Sc-Rh-Cd compound ScRh$_2$Cd [Fm$\bar{3}$m], (210) surface by r2SCAN meta-GGA => E$_{vac}$ − E$_F$ 3.9 eV
W31Cd [Fm-3m] by r2SCAN meta-GGA => volumetric mass density 18.86 g/cc, energy relative to competing phases 76 meV atom⁻¹, cohesive energy E$_c$ 7.68 eV/atom, density of states at the Fermi level 0.42 per eV per atom
calcium aluminum selenide CaAl$_2$Se$_4$ [Cccm] by HSE06 hybrid DFT => calculated electronic band gap 3.9 eV
iron rhodium antimonide FeRhSb$_4$ [P$\bar{1}$] by r2SCAN meta-GGA => maximum local magnetic moment 1.90 Bohr magnetons, μ_0M_s 0.00 T, magnitude of the spin polarisation of the Fermi-level density of states 0.00 %, magnetic energy difference ΔE = E$_{other}$ − E$_{FM}$ (lowest-energy other order) -9 meV per magnetic atom